Simulation summary

Crystal & Space group & Case & Theory & Result \\
\hline
intermetallic La$_4$MgIr & F-43m & 193Ir Mössbauer spectrum & r²SCAN & isomer shift against Ir metal (Ir) 2.76 mm/s \\
TaCuAl & Amm2 & - & r²SCAN & reflectance (450 nm) 49 %; reflectance (550 nm) 54 %; reflectance (633 nm) 58 %; reflectance (650 nm) 59 % \\